Calculated properties

In experiments on SiC (P63mc), the formation enthalpy is -66.6 kJ/mol (4H). r2SCAN gives 4H-SiC an E_form of -0.36 eV per atom. PBE0@PBE predicts that Ge7Si (P3m1) has a calculated bandgap energy of 1.30 eV. PBE gives beta-NaFeO2-type ZnGeN2 an electron band mass of 0.17 m₀. PBEsol gives Ga8P7As (R3) (-2% biaxial strain in the (0001) plane) a lattice parameter a of 9.263 Å, a lattice constant c of 11.69 Å, a theoretical density of 4.872 g/cm3, a mean nearest-neighbour distance of 2.326 Å, a minimum first-shell distance around P of 2.314 Å and a maximum first-shell P–neighbour separation r_max of 2.394 Å. WC gives a 2D form of BiSbTe3 (remark: without LO-TO splitting) an ω_max(Γ) of 175 cm-1. LDA predicts that In3P2As (I-4m2) has a single-crystal elastic constant C33 of 96.29 GPa, a single-crystal elastic constant C44 of 43.10 GPa, a Poisson's ratio from the Hill-averaged bulk and shear moduli of 0.296, a Vickers hardness (empirical model) of 4.899 GPa, a longitudinal sound velocity v_l (polycrystalline) of 4.620 km s⁻¹ and a transverse acoustic velocity v_T in polycrystalline form of 2.488 km s⁻¹. When Ta2O5 (phase not stated) at ambient pressure is measured, the density is 8.02 g/cm³. PBE predicts that Ta2O5 (I4/mmm) (at 2.5 GPa) has a lattice parameter a of 5.260 Å, a lattice constant c of 9.478 Å, a theoretical density of 5.596 g/cm3, a mean nearest-neighbour distance of 1.904 Å, a minimum first-shell distance around O of 1.879 Å and a maximum first-shell O–neighbour separation r_max of 1.923 Å. PBE predicts that Cd8Se3Te5 (Pm) (uniaxial strain ε = -2.4% along [010]) has a total energy per atom referenced to zero strain of 2.404 meV/atom and a uniaxial normal stress (compression negative) of -0.969 GPa.